{"compound": "surface-fluorinated monoclinic HfO₂(1̄11) (F areal density 18.3 nm⁻²)", "system": "one impact of a neutral 25 eV Ar atom, incident along the normal, aimed at a point 0.1 Å from the highest atom, which is F, on a line that passes 0.08 Å from F 1.8 Å above the top and 0.69 Å from Hf at the top, slab at 0 K", "method": "r2SCAN molecular dynamics", "remark": "not checked against measurements; one trajectory, not a mean", "number of the slab's bonds left broken (between the atoms that remain, after relaxing)": 11, "number of new bonds in the slab (between the atoms that remain, after relaxing)": 5}
{"compound": "Ca5Ag3", "space_group": "I4/mcm", "system": "r2SCAN structure", "method": "LAK + Boltzmann transport with a constant mean free path", "remark": "the same calculation in r2SCAN missed its lab check", "single-band carrier concentration at 295 K from the absolute value of the mean R_H [×10²² cm⁻³]": 1.39, "ratio of Hall mobility to mean free path (in nm) at 295 K [cm2/V·s]": 2.18}
{"compound": "the reaction Zn(C2H5)Cl* → Zn(C2H5)* + Cl* on Mo(110)", "method": "harmonic transition-state theory on rev-vdW-DF2", "remark": "this method missed its lab check on barriers; no saddle, as the path falls straight to the products; a reactant or product has no intact minimum", "log₁₀(k_−1/s⁻¹), reverse step, per site with θ = 1 for each reacting adsorbate, T = 300 °C": 3.9}
{"compound": "elemental silicon-I", "system": "indium–zinc defect pair (InSi–ZnSi), charge 0, spin 1/2, about Cs symmetry, nucleus: Si with 1 Zn at 2.32 Å and 3 Si at 2.33 to 2.36 Å, 4.07 Å from the atom with the most spin", "method": "PBEsol on HSE06 geometries", "remark": "the cell is far too small for this state; rough, as it's sensitive to the k-mesh; the isotropic part lacks core polarization", "Fermi-contact hyperfine coupling a for silicon-29 [MHz]": 5.23, "axial spin-dipolar term b of the ²⁹Si A-tensor (A∥ = a_iso + 2b) [MHz]": -1.08}
{"compound": "amorphous InGaZnO4 (cooled at 3 K/ps)", "system": "O atom (bonded to 1 In and 1 Ga at 1.78 to 2.04 Å), defect-free, quenched sample 8", "method": "HSE06 on r2SCAN geometries", "remark": "such values missed their lab check; a learned potential made the glass", "¹⁷O quadrupolar coupling constant C_Q [MHz]": -4.54}
{"compound": "gaseous GeCl2I", "system": "name: dichloroiodogermyl radical", "method": "B2GP-PLYP-D3(BJ)//ωB97X-D3(BJ)", "remark": "not checked against measurements", "vertical ionisation energy (VIE) [eV]": 8.98, "adiabatic ionization potential [eV]": 8.09, "AEA [eV]": 3.77}
{"compound": "gaseous MoClBr2", "system": "name: dibromochloromolybdenum", "method": "ωB97X-D3(BJ)", "harmonic vibrational frequency of mode 1 of 6 (ascending order) [cm-1]": 56, "harmonic vibrational frequency of mode 2 of 6 (ascending order) [cm-1]": 66, "harmonic vibrational frequency of mode 3 of 6 (ascending order) [cm-1]": 84, "harmonic vibrational frequency of mode 4 of 6 (ascending order) [cm-1]": 272, "harmonic vibrational frequency of mode 5 of 6 (ascending order) [cm-1]": 349, "harmonic vibrational frequency of mode 6 of 6 (ascending order) [cm-1]": 442}
{"compound": "a free-standing (112) film of 8 cation layers cut from tetragonal (P42/nmc) ZrO2", "system": "indexed on a 3.6 × 3.6 × 5.2 Å cell, with 1 × (O replaced by 2 F) on each face per 37 Å² cell", "method": "HSE06 on r2SCAN+rVV10 geometries", "remark": "not checked against measurements; it may have no barrier to the lower form; only metastable; the k-mesh can miss a band edge", "average ionization potential of the two surfaces [eV]": 9.23, "EA (average of both surfaces) [eV]": 3.67, "computed bandgap energy (counting any surface states) [eV]": 5.56}